Simulation summary

## AgNbCl6 (space group C2/m, monoclinic)
r2SCAN+rVV10 results
V/N: 25.0 A^3/atom

## CrCmS3 (space group Pnma)
r²SCAN results
V/N: 18.7 A^3/atom

## KCoNpS3 (space group P21/m, monoclinic)
r²SCAN results
orbital-resolved DOS at EF for Co 3d (eV⁻¹ per Co atom): 0.34
orbital-resolved DOS at EF for Np 6d (eV⁻¹ per Np atom): 0.032
orbital-resolved DOS at EF for Np 5f (eV⁻¹ per Np atom): 0.67
orbital-resolved DOS at EF for S 3p (eV⁻¹ per S atom): 0.025

## Mg2AsH (space group P21/m, monoclinic)
r²SCAN results
nearest-neighbour bond length d(Mg–H): 1.80 Å
nearest-neighbour bond length d(Mg–As): 2.63 Å